NiAs-type NiTe (P63/mmc) by r2SCAN → elastic Debye temperature θ_D 256.2 K